Calculated properties

ZrNi<sub>2</sub>Sb<sub>2</sub> (I4/mmm); DFT-PBEsol; heat of formation: -0.3 eV atom⁻¹
Au<sub>2</sub>HgGeS<sub>4</sub> (I-42m); PET-OMAD-S+D3(BJ) (machine-learned potential); heat of formation: -0.1 eV atom⁻¹
KAsSeTe (R3m); DFT (LDA); heat of formation: -0.6 eV atom⁻¹
BeHg3STe3 (Amm2); DFT-PBEsol; heat of formation: -0.2 eV atom⁻¹
Ta<sub>2</sub>WVTe<sub>8</sub> (P3m1); SevenNet-0 (machine-learned potential) (remark: doubtful: it includes the strain energy of another functional's geometry); heat of formation: -0.3 eV atom⁻¹
FeGaIn (Pmmm); MACE-MPA-0 (machine-learned potential); heat of formation: 0.0 eV atom⁻¹
GaAl<sub>3</sub>N<sub>3</sub>As (P3m1); DFT-HSE06 (remark: doubtful: it includes the strain energy of another functional's geometry); heat of formation: -0.8 eV atom⁻¹
KAgMnCl<sub>6</sub> (P312); MACE-MPA-0 (machine-learned potential); heat of formation: -1.2 eV atom⁻¹
Ca<sub>2</sub>HfTiO<sub>6</sub> (P4/mbm); optB88-vdW; heat of formation: -3.7 eV atom⁻¹
MgInCoCl6 (P312); DFT-PBEsol; heat of formation: -1.1 eV atom⁻¹
Ga<sub>3</sub>Al<sub>2</sub>N<sub>2</sub>As<sub>3</sub> (Cm); SevenNet-0 (machine-learned potential); heat of formation: -0.3 eV atom⁻¹
Mg<sub>2</sub>GeSiO<sub>6</sub> (Cc); r2SCAN+rVV10 (remark: doubtful: it includes the strain energy of another functional's geometry); heat of formation: -2.8 eV atom⁻¹
Zr<sub>2</sub>Pb (I4/mcm); PET-OMat-S (machine-learned potential); heat of formation: -0.1 eV atom⁻¹
Co<sub>2</sub>Ti<sub>3</sub>Al<sub>3</sub> (P4/mmm); DFT-r2SCAN; heat of formation: -0.4 eV atom⁻¹
YbLa<sub>2</sub>O<sub>4</sub>I (P4/mmm); DFT-r2SCAN; heat of formation: -3.1 eV atom⁻¹
SrInAgSSe<sub>2</sub> (Cmcm); SevenNet-0 (machine-learned potential); heat of formation: -0.9 eV atom⁻¹
CuSiPS (R3m); DFT-r2SCAN; heat of formation: -0.4 eV atom⁻¹
WMoS<sub>2</sub>Te<sub>2</sub> (P-3m1); HSE06+D3(BJ) (remark: doubtful: it includes the strain energy of another functional's geometry); heat of formation: -0.6 eV atom⁻¹
TaNbN (P4/nmm); PET-OMat-S (machine-learned potential); heat of formation: -0.7 eV atom⁻¹
Ir<sub>3</sub>RuTe<sub>8</sub> (R-3); SevenNet-0 (machine-learned potential); heat of formation: -0.3 eV atom⁻¹
C<sub>2</sub>H<sub>4</sub>As<sub>4</sub> (Cc); TM (remark: doubtful: it includes the strain energy of another functional's geometry); heat of formation: 0.1 eV atom⁻¹
Au<sub>2</sub>SnBi (P-6m2), P-6m2-ordered, unlike-pair fraction 50%; r2SCAN+D3(BJ) (remark: doubtful: it includes the strain energy of another functional's geometry); heat of formation: -0.1 eV atom⁻¹
SnSi<sub>7</sub>C<sub>2</sub>Ge<sub>6</sub> (R3m); DFT-PBEsol; heat of formation: 0.2 eV atom⁻¹
Co<sub>4</sub>Ag<sub>3</sub> (R-3m); DFT-PBEsol; heat of formation: 0.3 eV atom⁻¹